DFT results

## non-crystalline SiO2 with 4.1 surface OH groups per square nanometer, HfCl4 adsorbed on a full inhibitor layer of pivalic acid (bound by tBuCOOH + OH* → C5H9O2* + H2O; 2.8 per nm²), lateral cell area 1.45 nm², under 10 Pa of gas
transition-state theory on optB88-vdW//r2SCAN+rVV10 results
remark: not checked against measurements; one patch of a glass that a learned potential made; the slab has a lower form; with estimated vibrations
log10(θ) at adsorption-desorption equilibrium for the intact molecule, 250 °C, reactions ignored: -2.5